Task: estimate the LC-ωPBE result for a Si dangling bond (backed by three Si, a model of the Pb1 centre) near the interface of SiO2 layer on Si(001) (model no. 2) (1.1 Å into the Si from interface 2, total charge 0, reaction: Si• + HF → Si-F + H) (remark: one path at one site in one model; the released atom ends up bonded, not free; an end point may not be fully relaxed; the products have a lower arrangement; not checked against measurements).
Answer: EFS − E(DB⁰) − E(HF, gas) -0.04 eV

Q: What does HISS give for a Ge dangling bond (backed by three O) near the interface of nitrided GeO2 on Ge(001) (5.1 Å into the amorphous GeO2 from interface 1, total charge 0, reaction: Ge• + HF → Ge-F + H) (remark: one path at one site in one model; the released atom ends up bonded, not free; an end point may not be fully relaxed; the path dips below its end; not checked against measurements)?
A: The EFS − E(DB⁰) − E(HF, gas) is -0.33 eV.